DFT results

* Ge<sub>3</sub>NbO<sub>8</sub> (Cmmm, No. 65): LDA formation energy per atom -1.79 eV atom⁻¹
* Be<sub>2</sub>GeSiAs<sub>4</sub> (P1, No. 1): r²SCAN formation energy per atom -0.24 eV atom⁻¹
* Y2HfScZn12 (P-6m2): OFR2 (remark: doubtful: it includes the strain energy of another functional's geometry) formation energy per atom -0.28 eV atom⁻¹
* SbGaH<sub>6</sub> (Fm-3m, No. 225): r²SCAN formation energy per atom 0.36 eV atom⁻¹
* IrZn<sub>2</sub>Cu<sub>4</sub> (R3m, No. 160): PET-OMat-S (machine-learned potential) formation energy per atom 0.01 eV atom⁻¹
* C4H10N2S4 (P21/c): LDA (remark: doubtful: it includes the strain energy of another functional's geometry) formation energy per atom -0.28 eV atom⁻¹
* Pb<sub>2</sub>ZnReO<sub>6</sub> (I4/m, No. 87): WC (remark: doubtful: it includes the strain energy of another functional's geometry) formation energy per atom -1.49 eV atom⁻¹
* Ta<sub>4</sub>WMo<sub>3</sub> (C2/m, No. 12): WC (remark: doubtful: it includes the strain energy of another functional's geometry) formation energy per atom -0.17 eV atom⁻¹